{"formula": "TaW2Ti", "sg": "Pm", "xc": "r2SCAN meta-GGA", "mean distance from the Ti site to its 8 nearest neighbours [Å]": 2.783}